First-principles data

ZrSSe [P-6m2], I substituting for Se, 1 in 8 by LDA => density of states N(E) averaged over approximately E<sub>F</sub> ± 0.4 eV 0.342 states/eV per atom
α-GeSe [Pnma], ultrathin sheet, 2 layers by rev-vdW-DF2 => energy of cleavage 0.50 J/m^2
ordered Cd<sub>0.8</sub>Hg<sub>0.2</sub>Te [Cm], Sb substituting for Cd (site 4 of 4), 1 in 12 by r2SCAN+rVV10 (remark: doubtful: the moment doesn't fit the electron count, so bands are partly filled on this k-mesh) => M<sub>tot</sub> per cell 0.778 μ_B, maximum site-projected spin moment 0.209 μ_B
rhombohedral Cr2Se3 [R-3], neutral Se interstitial, 30-atom cell by HSE06 => M<sub>tot</sub> per cell 36 μ_B, maximum site-projected spin moment 3.347 μ_B
natisite-type Li<sub>2</sub>TiSiO<sub>5</sub> by revTPSS => hole eff. mass (directional harmonic avg.) 1.501 m0
MgPbO<sub>2</sub> (100) surface [P4/nmm], 8.0 Å film by PET-OMAD-S+D3(BJ) (machine-learned potential) => γ<sub>surf</sub> 1.41 J/m^2
ZnCd3Cl6Br2 [P3m1] by PET-MAD-S 1.6+D3(BJ) (machine-learned potential) => G<sub>Hill</sub> 11.03 GPa, E<sub>VRH</sub> 28.63 GPa, elastic tensor component C<sub>11</sub> 59.31 GPa, elastic tensor component C<sub>12</sub> 27.06 GPa, elastic tensor component C<sub>13</sub> 10.22 GPa, elastic tensor component C<sub>33</sub> 25.55 GPa
Na<sub>2</sub>SO<sub>4</sub>-V (001) surface, 12.3 Å film by GGA-PBEsol => E<sub>vac</sub> − E<sub>VBM</sub> 7.02 eV
GeBi<sub>2</sub>S<sub>2</sub>Te<sub>2</sub> [R3m] by LDA => atomic volume 26.8 Å^3/atom
L12 Fe<sub>3</sub>Ga (111) surface, 4.2 Å film by GGA-PBE => work function φ 4.76 eV
WMoTeS<sub>3</sub>, ultrathin sheet by GGA-PBE => ⟨d<sub>NN</sub>⟩ 2.465 Å, vertical distance between the top and bottom atoms 3.509 Å, cell length a 3.270 Å, b lattice parameter 5.636 Å, average distance from S to its 3 nearest neighbors 2.423 Å, average distance from Te to its 3 nearest neighbors 2.720 Å
8H-ZnS, Sb substituting for S (site 4 of 4), 1 in 24 by GGA-PBE (remark: doubtful: it includes the strain energy of another functional's geometry) => ΔE<sub>sub</sub> 3.37 eV
B3 AlSb (110) surface, 10.9 Å film by LAK => computed bandgap 0.88 eV; vs measured: bulk AlSb (F-43m): band gap 1.6 eV (300 K)
Sn<sub>2</sub>ScBiSb<sub>2</sub>Te<sub>8</sub>, ultrathin sheet by optB88-vdW (remark: doubtful) => E<sub>vac</sub> − E<sub>VBM</sub> 4.88 eV
Ge2PBr, neutral Ge vacancy (5-fold site) in a sheet, under +2% of biaxial strain in its plane, 32-atom cell by GGA-PBEsol => vertical distance between the top and bottom atoms 8.397 Å, average outward displacement of the defect's nearest neighbors 0.028 Å, maximum atomic displacement in the host lattice 0.369 Å
Nb<sub>2</sub>SeS<sub>3</sub>Br<sub>4</sub> [Cm], ultrathin sheet, 2 layers by r2SCAN+D3(BJ) (remark: doubtful) => hole eff. mass (directional harmonic avg.) 3.207 m0